Simulation summary

## aqueous cleavage of the Si-N bond of Si(OH)2-NH in the ring Si(OH)2NH(SiH2NH)3 (a cluster model of silicon nitride) by water, 3 further explicit waters, in pure water, associative path
ωB97M-V/SMD//B3LYP-D4 results
remark: this method missed its lab check
Gibbs energy of the product complex relative to the separated reactants (25 °C): -9.5 kJ/mol

## 4H-SiC (P63mc), B on Si's site next to a vacancy of Si, on the hexagonal site of Si and the hexagonal site of Si, net spin 2 μB at charge -1 and 3 μB at charge -2, in a metastable form at charge -1
r2SCAN + one-dimensional multiphonon theory with HSE06 coupling results
remark: may be a broken-symmetry spin state; the spin is unsure; the pair isn't bound at some charges; other routes probably dominate; such values missed their lab check badly, and real capture can be far faster
direct multiphonon capture cross-section at 300 K (electron capture at charge -1): 1.5e-24 cm²
direct multiphonon capture cross-section at 300 K (hole capture at charge -2): 1.7e-20 cm²

## gas-phase reaction Ca(NH2)2 → Ca(NH2) + NH2
a collision-limit estimate on CCSD(T)//PBE0-D3(BJ) results
remark: not checked against measurements
log10 of an upper bound on the high-pressure rate constant in s⁻¹ (200 °C): -18.3
log10 of an upper bound on the high-pressure rate constant in s⁻¹ (300 °C): -12.2
log10 of an upper bound on the high-pressure rate constant in s⁻¹ (400 °C): -7.9

## rutile TiO2 with 2 Sc for Ti and 1 O vacancy in 8 formula units, lowest arrangement found, (001) film at 0% biaxial strain, space group Imm2, the ideal rutile cell's axes a ≤ b, single domain at 0 K and fixed strain
GGA-PBEsol results
remark: the same calculation in r2SCAN+rVV10 missed its lab check; undoped rutile TiO2 comes out much too soft
mean static permittivity: 40.0
static permittivity normal to the film: 41.3
static permittivity along a: 39.3
static permittivity along b: 39.3
static permittivity along c: 41.3

## ZrO2 (polar orthorhombic, Pca2_1) co-doped with La on 6.25% and Ce on 3.12% of cation sites, with charge-compensating vacancies on 1.56% of the O sublattice, stress-free, one quasi-random Zr29La2CeO63 cell, lowest unconstrained path found for polarization reversal in 32 formula units
HSE06 on r2SCAN+rVV10 geometries results
remark: not checked against measurements; the saddle is unconfirmed
switching barrier: 25.6 meV per formula unit

## OH-terminated amorphous Al2O3 (7.2 OH nm⁻²), reaction O-H* + Ru(C6H6)(chd) → O-Ru(C6H6)(chd·H)* (Ru(C6H6)(chd) = (benzene)(1,3-cyclohexadiene)ruthenium), 1.11 nm² cell
rev-vdW-DF2//r2SCAN+rVV10 results
remark: r2SCAN+rVV10 missed its lab check on barriers; a lower path may exist; includes a surface proton's move; one patch of a glass that a learned potential made; other bonds change too; the slab has a lower form
activation barrier (from the adsorbed state): 0.90 eV

## W substituting for Hf at the 180° domain wall on (100) in ferroelectric orthorhombic (Pca2_1) Hf0.5Zr0.5O2, with the tetragonal pattern reversed and the polar layers in register, cations ordered in planes that alternate along c, charge +2, defect at (0, 0, 0) of the non-polar parent's cell, one defect per 51 Å² of wall
r2SCAN+rVV10 results
shortest bond of W (at its best place at the wall): 1.81 Å
Bader charge of W (at its best place at the wall): 3.14 e
shortest bond of W (in its preferred domain): 1.83 Å
Bader charge of W (in its preferred domain): 3.15 e

## GaN:Mg (P63mc, [Mg] = 2.7×10²¹ cm⁻³, 6.25% of Ga sites), periodic array of neutral dopants, at the undoped r2SCAN lattice, no spin-orbit coupling
TASK on r2SCAN geometries results
remark: not checked against measurements
share of the conduction band edge on Mg: 0.3 %
spin splitting of the conduction band edge (minority minus majority): 0.013 eV

## the reaction cyclo[CH2CH2CH2CH2CHCH]* → cyclo[CH2CH2CH2CHCHCH]* + H* on Si-terminated tetragonal WSi2(112)
harmonic transition-state theory on RPBE//rev-vdW-DF2 results
log10 of the forward rate constant in s⁻¹ (200 °C): 8.0
log10 of the forward rate constant in s⁻¹ (300 °C): 8.9
log10 of the forward rate constant in s⁻¹ (400 °C): 9.6
log10 of the backward rate constant in s⁻¹ (300 °C, per site at unit coverages): 5.5
log10 of the reaction probability per collision from the gas (300 °C): -6.7

## alpha-quartz silicon(IV) oxide, silicon-site boron, net spin 2 μB at charge +1 and 1 μB at charge 0, in a metastable form at charge +1
DD-r2SCAN results
remark: the same atoms are lower as another defect; such values missed their lab check
relaxation energy (charge +1, from the geometry of charge 0): 1.46 eV
Huang Rhys factor (charge +1, from the geometry of charge 0): 33
effective phonon energy (charge +1, along the +1/0 configuration coordinate): 37 meV
relaxation energy (charge 0, from the geometry of charge +1): 2.15 eV
Huang Rhys factor (charge 0, from the geometry of charge +1): 54
effective phonon energy (charge 0, along the +1/0 configuration coordinate): 35 meV

## non-polar orthorhombic (Pbcn) HfO2 with La on 3.12% of the cation sites and Ta on 3.12% of the cation sites, stress-free, one quasi-random Hf30LaTaO64 cell
r2SCAN+rVV10 results
effective coordination number of O: 2.9
mean bond length of O: 2.080 Å

## O2 adsorbed on Ge(100)-(2×1), with one OH and one H on each dimer, and every OH on the same side of the row, coverage 0.78 per nm², intact
RPBE-D3//r2SCAN+rVV10 results
remark: not checked against measurements; at best metastable, as a reacted form is lower in r2SCAN+rVV10; a bond of the surface opens
adsorption energy (negative if bound): -0.51 eV